Calculated properties

Within r²SCAN molecular dynamics, the recoil ejection of AlF from the surface of fluorinated α-Al2O3(0001), with 15.3 bridging F per nm², then modified (O replaced by 2 F: 4.4 per nm²) (kick along the outward normal to the group AlF as a whole with ligands that it shared with its neighbours, which has 5 Al-F and 1 F-Al bonds to the surface and whose Al lies 1.17 Å below the highest atom, 1.37 nm² cell at 0 K, one trajectory after a recoil of 10.09 eV, the departing fragment being the kicked atoms with any ligands that hung on them, less any that have broken away) is found to have a greatest force pulling the departing fragment back of 5.96 eV/Å and a rise of the departing fragment at the greatest force of 0.53 Å.